Computed values

Task: estimate the LDA result for BaSr$_{3}$Si$_{6}$ [Amm2] (remark: doubtful: it includes the strain energy of another functional's geometry).
Answer: formation energy referenced to the Cmcm phases of Sr$_{2}$Si$_{3}$ and Ba$_{2}$Si$_{3}$ -1.193 meV/atom

Q: What does PET-OMat-S (machine-learned potential) give for Ba3SrSi6 [Amm2] (remark: doubtful: the cell and its end members may not have kept one structure)?
A: The formation energy referenced to the Cmcm phases of Sr$_{2}$Si$_{3}$ and Ba$_{2}$Si$_{3}$ is 0.147 meV/atom.